PdB2O4 [I-42d], Er on Pd's site, site 4a at 0 0 0 / r2SCAN with HSE06 band edges (remark: further charges may be stable) / unpaired electrons outside 4f shells (charge +1) 0.00 / unpaired electrons outside 4f shells (charge 0) 1
MgTe<sub>0.111</sub>Se<sub>0.889</sub> [F-43m], random substitutional alloy / r2SCAN+rVV10 / volume 26.8 Å³ per atom
monoclinic copper beryllium gallium selenide (CuBeGaSe<sub>3</sub>) [Cm], vacant Se site, crystallographic site 2a located at 0.49, 0, 0.73 / DD-RSH-CAM / transition level above valence band (0/-1) 1.91 eV / transition level below conduction band (0/-1) 0.43 eV / transition level above valence band (-1/-2) 2.16 eV / transition level below conduction band (-1/-2) 0.18 eV
monoclinic ordered Hf<sub>0.5</sub>Zr<sub>0.5</sub>O<sub>2</sub> [Pc], La substituting for Hf paired with a vacant O site, atomically ordered alloy / DFT (r2SCAN) / binding energy (positive if they attract) (La_Hf(0) + v_O(+2) → La_Hf–v_O(+2)) 0.91 eV / binding energy (positive if they attract) (La_Hf(-1) + v_O(+2) → La_Hf–v_O(+1)) 1.26 eV / binding energy (positive if they attract) (La_Hf(-1) + v_O(+1) → La_Hf–v_O(0)) 1.07 eV / binding energy (positive if they attract) (La_Hf(-1) + v_O(0) → La_Hf–v_O(-1)) 0.39 eV / binding energy (positive if they attract) (La_Hf(-1) + v_O(-1) → La_Hf–v_O(-2)) 0.32 eV / binding energy (positive if they attract) (La_Hf(-1) + v_O(-2) → La_Hf–v_O(-3)) 0.40 eV
orthorhombic SrLa<sub>3</sub>MgAlO<sub>8</sub> [Amm2], (100) surface, a half-occupied layer of O termination above La<sub>2</sub>MgO<sub>2</sub>, from the bulk band edges / hybrid DFT (HSE06) / ionization energy 6.60 eV
B-Ta2O5 [C2/c], Nb on Ta's site / r2SCAN with HSE06 band edges (remark: further charges may be stable) / unpaired electrons (charge 0) 0.00 / unpaired electrons (charge -1) 1
β-SnSe, F substituting for Se / DD-RSH-CAM (remark: By its imaginary polar vibration the perfect crystal would distort at 0 K, and these numbers are for the undistorted form) / transition level above valence band (+1/0) 0.33 eV / transition level below conduction band (+1/0) 0.00 eV
alpha-Al<sub>2</sub>O<sub>3</sub> [R-3c], C substituting for Al paired with C substituting for O / hybrid DFT (HSE06) (remark: the host may rearrange around C_Al–C_O(+4); a level of C_Al–C_O may be missing) / binding energy (positive if they attract) (C_Al(+1) + C_O(+3) → C_Al–C_O(+4)) 3.15 eV
cubic ordered Mg<sub>0.25</sub>Hg<sub>0.75</sub>Se [P-43m], (110) surface, MgHgSe<sub>2</sub> termination above Hg<sub>2</sub>Se<sub>2</sub>, from the bulk band edges / hybrid DFT (HSE06) / electron affinity 5.21 eV
triclinic Eu<sub>2</sub>Co(SO<sub>4</sub>)<sub>2</sub>(TeO<sub>3</sub>)<sub>2</sub> [P-1], (010) surface, 2 O termination above O / DFT (r2SCAN) / moment within spheres of topmost atoms (Eu) 6.35 μB
orthorhombic chromium tungsten nitride (CrWN<sub>2</sub>) [Amm2] / DFT (r2SCAN) / nearest neighbours (Cr–N) 2.09 Å / nearest neighbours (W–N) 2.11 Å
monoclinic actinium bismuth sulfide (AcBi<sub>3</sub>S<sub>6</sub>) [P2<sub>1</sub>/m], Ac-on-Bi antisite defect, Wyckoff position 2e (0.81, 0.25, 0.52), at the chemical potential limit most favorable to the defect / r2SCAN+rVV10 with HSE06 band edges (remark: further charges may be stable) / formation energy with Fermi level in mid gap -0.07 eV